First-principles data

* VInBiF6 in P3: MACE-MPA-0 (machine-learned potential) (remark: doubtful: it relaxed to a cell whose proportions differ from the given one's by over 8%) Hill shear modulus 10.96 GPa, Hill-averaged Young's modulus 29.58 GPa, elastic constant C11 63.87 GPa, elastic constant C12 39.20 GPa, elastic constant C13 16.10 GPa, elastic constant C33 42.02 GPa